H2O adsorbed on a full inhibitor layer of ethanol (bound by EtOH → C2H5O* + ½ H2; 4.2 per nm²) on clean (111) facet of Pt (1.67 nm² cell) was studied in optB88-vdW//r2SCAN+rVV10 (remark: r2SCAN+rVV10 missed its lab check on layers' densities and losses), where its E_ads of the molecule (negative = bound) equals -0.67 eV.
(cyclopentadienyl)tris(dimethylamido)hafnium adsorbed on a full inhibitor layer of benzenethiol (bound by PhSH → C6H5S* + ½ H2; 1.9 per nm²) on bare Ru(0001) (1.57 nm² cell) was studied in optB88-vdW//r2SCAN+rVV10 (remark: not checked against measurements), where its E_ads of the molecule (negative = bound) equals -1.03 eV.
Within RPBE//r2SCAN+rVV10, H2O adsorbed on a full inhibitor layer of 1,2,4-triazole (bound by triazole → C2H2N3* + ½ H2; 5.4 per nm²) on clean (111) facet of Cu (1.48 nm² cell) (remark: r2SCAN+rVV10 missed its lab check on layers' densities and losses; includes a rearrangement of the surface) is found to have an E_ads of the molecule (negative = bound) of 0.68 eV.
Bis(tert-butylimido)bis(dimethylamido)molybdenum adsorbed on a full inhibitor layer of aniline (bound by aniline → C6H6N* + ½ H2; 2.7 per nm²), less one molecule per cell, on clean (110) facet of W (1.48 nm² cell) was studied in rev-vdW-DF2//r2SCAN+rVV10 (remark: not checked against measurements), where its E_ads of the molecule (negative = bound) equals -1.04 eV.